Computed values

| compound | space group | functional | formation energy [eV/atom] |
|---|---|---|---|
| V2Co6P3 | #59 | DFT (PBE) | -0.53 |